We ran mTASK on the (100) surface of SrCa4S5 in C2/m (17.5 Å film) and found that its electron affinity is 0.87 eV. We ran r²SCAN-L on a neutral H_i center in La1 Se5 Y4 in No. 166 (30-atom cell) and found that its density of electronic states g(E) within roughly 0.4 eV on either side of the Fermi level is 0.490 states/eV per atom. We ran PET-OMat-S (machine-learned potential) on a vanadium-on-titanium substitution in Al2 N1 Ti6 in No. 225 (1 in 24) and found that its substitutional energy is 0.43 eV. We ran DFT (r2SCAN) on a neutral Sc vacancy (site 2 of 2) in Sc2In3Ga3N8 in Cm (32-atom cell, from the pure elements) (remark: doubtful: the cell, or its vacuum, may be too small for this result) and found that its E_f is 9.53 eV. When Br substituting for O (next to 1 Sn and 2 Ti) in Sn2TiO4 in P42/mbc (1 in 16) is calculated with PBEsol+U, the net spin magnetisation per cell is 1 μB and the largest atomic spin magnetic moment is 0.458 μB. When a sheet of PtSeTe in P-3m1 (3 layers) is calculated with rev-vdW-DF2, the average distance from each atom to its closest neighbor is 2.622 Å, the vertical distance between the top and bottom atoms is 28.54 Å and the average layer spacing d_avg is 10.25 Å. When Ag substituting for Au (site 2 of 3) in Sr2Au4ZnAl3 in P-4m2 (12.5% Ag) is calculated with r²SCAN+SOC, the density of electronic states g(E) within roughly 0.4 eV on either side of the Fermi level is 0.476 states/eV per atom. When a Nb_Cu center in chalcopyrite CuAlTe2 (1 in 8) is calculated with MS-B86bl, the net spin magnetisation per cell is 3.994 μB and the largest atomic spin magnetic moment is 2.081 μB.